First-principles data

- SrZn2Al6 (P4/mmm), La substituting for Sr, 1 in 4: optB86b-vdW (remark: doubtful) density of states within about 0.4 eV of the Fermi level 0.423 states/eV per atom
- Zr4CoNi (I422), neutral Zr vacancy, 24-atom cell: r2SCAN+rVV10 density of states within about 0.4 eV of the Fermi level 1.110 states/eV per atom
- In3AlP4 (R-3m), neutral H interstitial, 32-atom cell: r2SCAN meta-GGA largest shift of a host atom 0.616 Å
- Sr2LaAg6 (P6/mmm, #191): SevenNet-0 (machine-learned potential) formation energy -0.30 eV/atom
- SrAgTeF (P4/nmm, #129), phosphorus replacing tellurium (PTe), 1 in 8: HSE06 hybrid DFT (remark: doubtful) net spin moment of the cell 1 μB
- Nb5B2As (Fmmm, #69), neutral nitrogen interstitial defect (N_i), 32-atom cell, from the pure elements: DFT (PBEsol) formation energy -0.43 eV
- LaIrO4 (P21/c, #14), rhodium replacing iridium (RhIr), 1 in 4: HSE06 hybrid DFT (remark: doubtful: it includes the strain energy of another functional's geometry) substitution energy -1.74 eV
- NaAgGaBO4 (I-4, #82): HSE06 hybrid DFT computed band gap 3.09 eV
- Ta8PdIr23 (P4/mmm): r2SCAN meta-GGA density of states within about 0.4 eV of the Fermi level 0.348 states/eV per atom
- Ti4AlC2S (P-6m2), (11-20) surface, 6.2 Å film: r2SCAN meta-GGA computed band gap 0.00 eV
- β-Nb2C (P-31m), Zr substituting for Nb, 1 in 18: PET-OMat-S (machine-learned potential) substitution energy -0.23 eV
- HfTa2Si2 (P4/mbm, #127): r2SCAN meta-GGA volume 16.2 Å³/atom
- CoPd8 (I4/mmm), neutral B interstitial, 27-atom cell, Pd-rich: rMS-RPBEl (remark: doubtful: it includes the strain energy of another functional's geometry) formation energy -0.53 eV
- PuPt5 (Cm, #8), iron replacing platinum (FePt) (site 3 of 3), 1 in 30: PET-OMat-S (machine-learned potential) substitution energy 0.19 eV
- Zr2AuAl2 (C2/m): mBEEF density of states within about 0.4 eV of the Fermi level 0.593 states/eV per atom
- Sr2HgAsSb (Cmc21, #36), (010) facet, 16.7 Å film: BEEF-vdW ionization potential 3.02 eV